Simulation summary

Formula, Space group, Functional, Smallest separation between any nickel atom and another atom [Å]
Co3Ni, P2/m, DFT-PBEsol, 2.429